formula	space group	system	method	remark	result
InGa2Se4	P-42m	-	PET-OMat-S (machine-learned potential)	-	lowest zone-center optical phonon frequency (negative if imaginary) 35.25 cm^-1
TlSeS	P2_1/c	-	rev-vdW-DF2	doubtful: the cell's symmetry or starting geometry may have kept it from a lower structure	average electron effective mass 0.74 mₑ
Ta2VFe3	R-3m	(0001) biaxial strain, ε = +1.5%	vdW-DF2	-	volume 14.3 Å^3/atom
Cs2K2CdAsP	R-3m	R-3m ordered phase, 0% dissimilar pairs	r2SCAN meta-GGA	-	E_f -0.50 eV per atom
Ag2MgZrSeS3	Pm	-	HSE06 hybrid DFT	doubtful: it includes the strain energy of another functional's geometry	E_f -1.03 eV per atom
Mn2Pd3Al	P4mm	magnetic moments reversed on every other (001) plane	MS-PBEl	-	DOS within ~0.4 eV of E_F 0.426 states/eV per atom; electron spin polarization in an energy window around E_F 4.61 %; max. atomic spin moment m_s 3.994 μ_B
HfZr2CoNi2Al3	Amm2	-	SOGGA	-	volume 15.3 Å^3/atom
Fe3Pb2	R-3m	-	r2SCAN meta-GGA	-	net magnetic moment μ 1.46 μB per atom
Ga4As3Bi	P-43m	-	MVS	-	calculated min. direct gap 0.876 eV
Co3PtPdNi7	Pmmm	-	DFT (PBEsol)	-	volumetric mass density 10.95 g/cm3; ⟨d_NN⟩ 2.457 Å; lattice parameter a 3.615 Å; lattice parameter b 3.619 Å; c-axis length 10.31 Å; ⟨d_NN⟩ (Co site, 12-fold coordination) 2.516 Å
Cs2FeBrF6	I4/mmm	+1.2% uniaxial strain parallel to [110]	rMS-RPBEl	-	net magnetic moment μ 0.30 μB per atom
ordered GaPSe1.5Te1.5	P2/m	-	DFT-LDA	-	DOS within ~0.2 eV of E_F 0.311 states/eV per atom